Simulation summary

According to GGA-PBEsol, monoclinic Ni2GeSi (P21/m, No. 11) (+1% biaxial strain in the (001) plane) has a first-shell Ni bond distance (max.) of 2.792 Å and a strain along the (001) plane normal of -0.971 %. According to GGA-PBEsol, monoclinic PdNi3Si4 (Pm, No. 6) (-1.5% biaxial strain in the (001) plane) has a first-shell Ni bond distance (max.) of 2.750 Å and a strain along the (001) plane normal of 1.504 %. According to GGA-PBEsol, MnFePtNi5 (Immm) (-1% uniaxial strain along [001]) has a first-shell Ni bond distance (max.) of 2.542 Å and a ⟨ε_⊥⟩ of 0.367 %. According to GGA-PBE, monoclinic Ni3Al4 (C2/m, No. 12) (+1% uniaxial strain along [001]) has a first-shell Ni bond distance (max.) of 2.520 Å and a ⟨ε_⊥⟩ of -0.528 %. At the GGA-PBEsol level, Pt2Mo-type VNi2 (Immm) (+1.5% biaxial strain in the (010) plane) shows a first-shell Ni bond distance (max.) of 2.545 Å and a strain along the (010) plane normal of -1.994 %. At the GGA-PBE level, orthorhombic VPtNi (Imm2, No. 44) (-2.4% biaxial strain in the (010) plane) shows a first-shell Ni bond distance (max.) of 2.648 Å and a strain along the (010) plane normal of 3.156 %. According to GGA-PBE, orthorhombic NiPt3Pd2Au2 (Fmm2, No. 42) (+0.75% biaxial strain in the (010) plane) has a first-shell Ni bond distance (max.) of 2.887 Å and a strain along the (010) plane normal of -0.692 %. According to GGA-PBEsol, orthorhombic Fe5Ni (Cmmm, No. 65) has a first-shell Ni bond distance (max.) of 2.413 Å. At the GGA-PBE level, Ni3In2Sb2 (Cm) (+1.5% biaxial strain in the (010) plane) shows a first-shell Ni bond distance (max.) of 3.030 Å and a strain along the (010) plane normal of -1.502 %. At the GGA-PBE level, La4PdNiO8 (C2/m) (at 4.5 GPa) (remark: not the ground state) shows a first-shell Ni bond distance (max.) of 2.187 Å and a relative volume variation of -5.553 %. According to r²SCAN, orthorhombic Co7Ni (Pmm2, No. 25) (+1.5% biaxial strain in the (001) plane) has a first-shell Ni bond distance (max.) of 2.511 Å and a strain along the (001) plane normal of -1.493 %. According to GGA-PBEsol, beta-nickel diarsenide (+3.6% uniaxial strain along [010]) has a first-shell Ni bond distance (max.) of 2.376 Å and a ⟨ε_⊥⟩ of -0.839 %. At the r²SCAN level, wolframite nickel(II) tungstate (+0.75% biaxial strain in the (001) plane) shows a first-shell Ni bond distance (max.) of 2.082 Å and a strain along the (001) plane normal of -0.555 %. According to GGA-PBEsol, orthorhombic Mn3Ni3Sn2 (Amm2, No. 38) (-2.4% biaxial strain in the (001) plane) has a first-shell Ni bond distance (max.) of 2.973 Å and a strain along the (001) plane normal of 2.534 %. At the GGA-PBEsol level, orthorhombic NiCo2B (Pnma, No. 62) (+1.5% biaxial strain in the (001) plane) shows a first-shell Ni bond distance (max.) of 2.048 Å and a strain along the (001) plane normal of -1.610 %. According to GGA-PBEsol, orthorhombic FeCoNi (Amm2, No. 38) has a first-shell Ni bond distance (max.) of 2.504 Å.